Q: What does r²SCAN+rVV10 give for YInTe₃ in #40?
A: The mean electron effective mass is 0.37 electron masses.